- SrLaAlO4 (I4mm): r²SCAN self-trapping energy of the hole polaron 0.41 eV, STH level depth 1.34 eV
- Ta<sub>2</sub>Cu<sub>4</sub>La<sub>2</sub>Ba<sub>4</sub>O<sub>17</sub>(112) surface (P4/mmm, #123): r²SCAN surface energy 1.05 J/m²
- ZnNdAsO (P4/nmm, #129): HSE06 (remark: 4f moments left out) total magnetic moment per atom 0.00 μ_B/atom
- NiPtSi2 (Pmn21), (111) surface, no spin: r²SCAN surface energy 1.52 J/m²
- Ir<sub>2</sub>OsTi<sub>2</sub>Ge<sub>2</sub>(102) surface (I-42d, #122): r²SCAN surface energy 1.99 J/m²
- BN (P-62c): r2SCAN+rVV10 ρ 2.27 g/cc, formation energy with respect to competing phases 6 meV per atom, cohesive energy 6.95 eV atom⁻¹ [experiment: BN (phase not stated): cohesive energy = 6.68 eV per atom (tetrahedrally bonded form); BN (zincblende, F-43m): density = 3.489 g/cm³ (theoretical density from lattice)]
- TiRb<sub>2</sub>O<sub>3</sub> (Cmce, #64): r²SCAN calculated minimum direct band gap 4.48 eV
- AgY<sub>4</sub>Na<sub>3</sub>Se<sub>6</sub>S<sub>2</sub> (R-3m, #166): r²SCAN ρ 4.52 g/cc, formation energy with respect to competing phases 20 meV per atom, cohesive energy 4.60 eV atom⁻¹
- InCdAsTe (Pmc2<sub>1</sub>, #26): r2SCAN+rVV10 shear modulus 20 GPa, tensile modulus 52 GPa
- Al<sub>2</sub>In<sub>2</sub>CuF<sub>15</sub> (R-3c, #167): r2SCAN+rVV10 ΔH<sub>f</sub> -3.03 eV atom⁻¹
- MgNa<sub>2</sub>Cl<sub>4</sub> (Imma, #74): r2SCAN+rVV10 average volume per atom 24.1 Å^3/atom
- KLiMn2As2 (P4/nmm): r²SCAN ΔH<sub>f</sub> -0.70 eV atom⁻¹
- ordered TiFe<sub>2</sub>Ge<sub>0.5</sub>Si<sub>0.5</sub> (P4/mmm, #123): r²SCAN ρ 7.58 g/cc, cohesive energy 4.97 eV atom⁻¹
- HgRb<sub>2</sub>Se<sub>2</sub> (C2/m, #12): r2SCAN+rVV10 ΔH<sub>f</sub> -0.98 eV atom⁻¹
- Pt<sub>3</sub>La (Pm-3m, #221): r²SCAN bulk modulus 156 GPa
- AlZnAsS (R3m, #160): r²SCAN total magnetic moment per atom 0.00 μ_B/atom